DFT results

RbCuHfS$_{3}$ (Cmcm) / r2SCAN / density 5.24 g/cm³ / energy above competing phases -98 meV/atom / cohesive energy 4.80 eV/atom
Li$_{2}$FeAgAs$_{2}$ (P-4m2) / r2SCAN / density 5.20 g/cm³ / energy above competing phases 72 meV/atom / cohesive energy 3.10 eV/atom
KAuSe (Cmcm) / r²SCAN+rVV10 / density 6.11 g/cm³ / energy above competing phases -23 meV/atom / cohesive energy 3.28 eV/atom
Mg3Co8Ni12B6 (Fm-3m) / PBEsol / density 7.66 g/cm³ / states at Fermi level 0.97 per eV per atom